Simulation summary

With r2SCAN on r2SCAN+rVV10 geometries, we obtain for a slab model of the monoclinic HfO2 (-111) surface (P21/c, free-standing, 6 cation layers) (with 2 H2O taken up on each face, doped with 1 Ti for Hf per 44 Å² cell, dopants in the outermost cation layer) (remark: not checked against measurements) a ΔE_sol (host + rutile TiO2 → doped host + monoclinic HfO2) of 0.178 eV per Ti.

Calculations on a polar o-phase (Pca21) Hf0.5Zr0.5O2 (010) film with 6 layers of metal ions and vacuum on both sides (polar axis c, Hf and Zr in alternate planes, 2×1 cell, bare, doped with 1 Ti for Hf per 53 Å² cell, dopants in the second cation layer) with r2SCAN on r2SCAN+rVV10 geometries (remark: not checked against measurements) yield a ΔE_sol (host + rutile TiO2 → doped host + monoclinic HfO2) of -0.335 eV per Ti and a doping-induced change in the vacuum level difference (dopant-side surface minus opposite surface) of -0.18 eV.